{"formula": "NaEuP2O7", "sg": "P21/c, no. 14", "xc": "r²SCAN", "O 2p orbital occupancy per atom": 5.0, "occupied O 2p band centre relative to the VBM [eV]": -2.73}
{"formula": "SrPt2In4", "sg": "Pnma", "xc": "r²SCAN", "Pt 5d orbital occupancy per atom": 9.1, "band center ε_5d − E_F of occupied Pt states [eV]": -3.25, "In 5s orbital occupancy per atom": 1.2, "band center ε_5s − E_F of occupied In states [eV]": -5.62, "In 5p orbital occupancy per atom": 2.1, "band center ε_5p − E_F of occupied In states [eV]": -3.11}
{"formula": "RbNbO(AsO4)Cl", "sg": "P4/nmm, no. 129", "xc": "r²SCAN", "As 4p orbital occupancy per atom": 1.1, "occupied As 4p band centre relative to the VBM [eV]": -5.17, "O 2p orbital occupancy per atom": 4.9, "occupied O 2p band centre relative to the VBM [eV]": -2.56, "Cl 3p orbital occupancy per atom": 5.7, "occupied Cl 3p band centre relative to the VBM [eV]": -0.29}
{"formula": "SrAuScS3", "sg": "P21/m, no. 11", "xc": "r²SCAN", "Au 5d orbital occupancy per atom": 9.5, "band center ε_5d − E_F of occupied Au states [eV]": -5.05, "Sc 3d orbital occupancy per atom": 1.6, "S 3p orbital occupancy per atom": 5.0, "band center ε_3p − E_F of occupied S states [eV]": -3.58}
{"formula": "LaTiNbGe2", "sg": "I-4m2", "xc": "r²SCAN", "Nb 4d orbital occupancy per atom": 4.4, "band center ε_4d − E_F of occupied Nb states [eV]": -1.61, "Ge 4s orbital occupancy per atom": 1.3, "band center ε_4s − E_F of occupied Ge states [eV]": -8.63, "Ge 4p orbital occupancy per atom": 3.0, "band center ε_4p − E_F of occupied Ge states [eV]": -2.52}
{"formula": "Na4NiPoO6", "sg": "P-1, no. 2", "xc": "r2SCAN+U", "Ni 3d orbital occupancy per atom": 8.2, "occupied Ni 3d band centre relative to the VBM [eV]": -2.49, "Po 6p orbital occupancy per atom": 1.4, "occupied Po 6p band centre relative to the VBM [eV]": -4.68, "O 2p orbital occupancy per atom": 5.1, "occupied O 2p band centre relative to the VBM [eV]": -2.08}
{"formula": "Ba2GaF8", "sg": "P-1, no. 2", "xc": "r²SCAN", "F 2p orbital occupancy per atom": 5.7, "band center ε_2p − E_F of occupied F states [eV]": -1.50}
{"formula": "MgRh2Ga", "sg": "P4/mmm, no. 123", "xc": "r²SCAN", "Rh 4d orbital occupancy per atom": 8.6, "band center ε_4d − E_F of occupied Rh states [eV]": -2.26, "Ga 4s orbital occupancy per atom": 1.1, "band center ε_4s − E_F of occupied Ga states [eV]": -7.20, "Ga 4p orbital occupancy per atom": 2.3, "band center ε_4p − E_F of occupied Ga states [eV]": -3.59}
{"formula": "C4H9NOS2", "sg": "P-1, no. 2", "xc": "r2SCAN+rVV10", "N 2p orbital occupancy per atom": 3.0, "occupied N 2p band centre relative to the VBM [eV]": -4.65, "S 3p orbital occupancy per atom": 4.0, "occupied S 3p band centre relative to the VBM [eV]": -2.15}
{"formula": "RhIrZnIn", "sg": "F-43m, no. 216", "xc": "r²SCAN", "In 5s orbital occupancy per atom": 1.2, "band center ε_5s − E_F of occupied In states [eV]": -6.74, "In 5p orbital occupancy per atom": 2.3, "band center ε_5p − E_F of occupied In states [eV]": -4.02}
{"formula": "TlCeCuS3", "sg": "Cmcm, no. 63", "xc": "r²SCAN", "Tl 6s orbital occupancy per atom": 1.9, "occupied Tl 6s band centre relative to the VBM [eV]": -4.28, "Tl 6p orbital occupancy per atom": 0.8, "Ce 5d orbital occupancy per atom": 2.2, "Ce 4f orbital occupancy per atom": 1.0, "occupied Ce 4f band centre relative to the VBM [eV]": -1.00}
{"formula": "BaGeTeO6", "sg": "P-6c2, no. 188", "xc": "r²SCAN", "Ba 5p orbital occupancy per atom": 5.9, "occupied Ba 5p band centre relative to the VBM [eV]": -9.63, "Ge 4s orbital occupancy per atom": 0.6, "occupied Ge 4s band centre relative to the VBM [eV]": -7.01, "Ge 4p orbital occupancy per atom": 0.9, "occupied Ge 4p band centre relative to the VBM [eV]": -3.95}